Computed values

| Crystal | Space group | Functional | Remark | ScVP2O8–ScVAs2O8 mixing energy (C2/m endmembers as reference) [meV atom⁻¹] |
|---|---|---|---|---|
| Sc2V2As3PO16 | Cm, No. 8 | HSE06 | doubtful: it includes the strain energy of another functional's geometry | 5.281 |